DFT results

Task: estimate the DD-RSH-CAM with spin-orbit coupling result for AcLiTeF2 (R-3m, rhombohedral).
Answer: theoretical excess of the least direct gap over the band gap by DD-RSH-CAM 0.19 eV

Task: estimate the DD-RSH-CAM with spin-orbit coupling result for PbMg2P2 (P-3m1, trigonal).
Answer: theoretical excess of the least direct gap over the band gap by DD-RSH-CAM 0.00 eV

Task: estimate the DD-RSH-CAM with spin-orbit coupling result for lutetium chloride (LuCl3) (R-3, rhombohedral).
Answer: theoretical excess of the least direct gap over the band gap by DD-RSH-CAM 0.25 eV

Task: estimate the DD-RSH-CAM with spin-orbit coupling result for CaRa2I6 (P-62m, hexagonal).
Answer: theoretical excess of the least direct gap over the band gap by DD-RSH-CAM 0.00 eV

Q: What does DD-RSH-CAM give for BeNaN (P6_3/mmc, hexagonal)?
A: The theoretical excess of the least direct gap over the band gap by DD-RSH-CAM is 0.00 eV.

Task: estimate the DD-RSH-CAM with spin-orbit coupling result for ZnAl2S4 (I-4).
Answer: theoretical excess of the least direct gap over the band gap by DD-RSH-CAM 0.03 eV

Q: What does DD-RSH-CAM with spin-orbit coupling give for BiPbLiCl6 (P-6, hexagonal)?
A: The theoretical excess of the least direct gap over the band gap by DD-RSH-CAM is 0.04 eV.

Task: estimate the DD-RSH-CAM with spin-orbit coupling result for Bi4CdCaBa4 (I222, orthorhombic).
Answer: theoretical excess of the least direct gap over the band gap by DD-RSH-CAM 0.13 eV